Simulation summary

* TaB on AlGaAs2(110): r2SCAN with HSE06 band edges (remark: this method failed its lab check) electron barrier 0.80 eV, hole barrier 0.94 eV
* rutile-structured TiO2(101)/V(110) interface: r2SCAN+rVV10 with HSE06 band edges electron barrier 0.44 eV